{"formula": "Sr₂Ga₂Bi", "sg": "Cmmm", "case": "(001) biaxial strain, ε = +2%", "xc": "r²SCAN", "calculated Eg [eV]": 0.00}
{"formula": "Y2ScInO6", "sg": "R-3", "xc": "PBEsol", "heat of formation [eV/atom]": -3.09}
{"formula": "HPC-Bi₂O₃", "xc": "TM", "harmonic average of the effective mass of holes over crystal directions [m₀]": 2.031}
{"formula": "Sn₆S₅", "sg": "C2/m", "xc": "PBEsol", "electronic DOS in a window of about ±0.4 eV centered on the Fermi energy [states/eV per atom]": 0.299}
{"formula": "Zr₄N₂SbS", "sg": "P6̄m2", "xc": "r²SCAN", "calculated Eg [eV]": 0.00}
{"formula": "Ta₅Mo₃N₈", "sg": "Amm2", "xc": "r²SCAN", "electronic DOS in a window of about ±0.4 eV centered on the Fermi energy [states/eV per atom]": 0.392, "Voigt–Reuss–Hill shear modulus [GPa]": 193.1, "Hill-averaged Young's modulus [GPa]": 491.3, "ν_VRH": 0.272, "vL (polycrystal) [km/s]": 6.877, "isotropic aggregate VS [km/s]": 3.850}
{"formula": "Cs₂MnF₅", "sg": "P4/mmm", "case": "(001) biaxial strain, ε = +1.5%", "xc": "HSE06", "remark": "not the ground state", "maximum local spin moment [Bohr magnetons]": 3.770}
{"formula": "ZrPdAuTl", "sg": "F-43m", "xc": "PET-OMat-S (machine-learned potential)", "lowest ω_opt(Γ) (< 0 if imaginary) [cm^-1]": 69.56}
{"formula": "VCoGe", "sg": "Pnma", "case": "(001) biaxial strain, ε = -2.4%", "xc": "MGGAC", "remark": "doubtful: the average over energy may be far from the value at the Fermi level itself, and can even change the other way", "electronic DOS in a window of about ±0.4 eV centered on the Fermi energy [states/eV per atom]": 0.727}
{"formula": "Ba₂SrAl₂SnO₉", "sg": "P3̄m1", "xc": "r²SCAN", "electronic DOS in a window of about ±0.4 eV centered on the Fermi energy [states/eV per atom]": 0.704}
{"formula": "AgCdF₃", "sg": "Pm3̄m", "xc": "PET-OMat-S (machine-learned potential)", "V/N [Å3/atom]": 17.2}
{"formula": "KSbN₂", "sg": "Fd3̄m", "xc": "r²SCAN0", "calculated Eg [eV]": 2.46}